Computed values

formula & space group & case & theory & remark & magnetization M [μB per atom] & experiment \\
\hline
NpSi3 & P4/mmm & +0.8% biaxial strain in the (001) plane & HSE06 & - & 0.00 & - \\
Pr$_{2}$ZrO$_{2}$ & I4/mmm & - & HSE06 & doubtful: it relaxed to a cell whose proportions differ from the given one's by over 8% & 1.57 & - \\
anti-ThCr2Si2-type Gd$_{2}$BiO$_{2}$ & - & +3% [001]/[100] shear strain & PBEsol & - & 2.79 & - \\
FeSn2 & Fddd & - & LDA & - & 0.67 & - \\
Mn$_{2}$PtPdNi$_{2}$ & P4/mmm & 4 GPa & LDA & - & 1.46 & - \\
Y2ZnMnO6 & C2/m & spins alternating (110) planes & PBEsol & - & 0.00 & - \\
IrCo4Ni2 & R3m & -2% biaxial strain in the (0001) plane & BEEF-vdW & - & 1.18 & - \\
rock salt NiO & - & - & revTPSS & not the ground state & 0.99 & - \\
MnFe$_{2}$Co$_{4}$Pd$_{2}$ & P3m1 & - & HSE06 & - & 1.97 & - \\
rhombohedral BiFeO$_{3}$ & - & +5.4% [1$\bar{1}$00]/[11$\bar{2}$0] shear strain & r2SCAN0 & - & 0.00 & BiFeO3 (perovskite): saturation moment per atom 0.01 μB (in a saturating field, 5 K, weak ferromagnetism of canted antiferromagnet, epitaxial film, SQUID magnetometry) \\
Ba$_{2}$MnS$_{3}$ & Pnma & - & HSE06 & not the ground state & 0.83 & - \\
SrCuMnGe$_{2}$ & C2 & - & PBEsol & not the ground state & 0.47 & - \\
Ti$_{2}$Cu$_{3}$Al & Cmmm & - & HSE06 & - & 0.35 & - \\
NbVS$_{2}$Se$_{2}$ & P$\bar{3}$m1 & spin-polarized, FM & rVV10+SOC & - & 0.13 & - \\
CaMnAl$_{6}$ & P4/mmm & - & LDA & - & 0.26 & - \\
Ti$_{2}$Co$_{3}$Cu & R$\bar{3}$m & - & PBEsol & - & 0.18 & - \\